Computed values

Si$_2$TiZr [Pmm2]
functional: PET-OMAD-S (machine-learned potential)
remark: doubtful
ΔH$_f$: -0.60 eV per atom

In4Ga2P3As3 [Cm]
functional: PBEsol
ΔH$_f$: -0.23 eV per atom